Computed values

formula & case & theory & remark & result \\
\hline
interstitial fluorine just below the Si/Ti-terminated (210) surface of TiSi & axes b < c < a, 1.0 F atoms/nm², most stable site up to 2.15 Å deep & rev-vdW-DF2 & this method missed its lab check on pure metals; a host atom moved far off its site & energy change on inserting one F atom into the solid from gaseous HF with evolution of ½ H2 gas (negative if energy is released) 1.19 eV; energy relative to adsorbed F 2.70 eV \\
subsurface interstitial B under the Al/Ru-terminated RuAl(110) surface & 1.3 B atoms/nm², most stable site up to 2.15 Å deep & RPBE on rescaled rev-vdW-DF2 geometries & the same calculation in rev-vdW-DF2 missed its lab check on pure metals & formation energy of absorbed B from gas-phase BH3 with 3/2 H2(g) as by-product (negative means exothermic) -0.53 eV; energy relative to adsorbed B 0.54 eV \\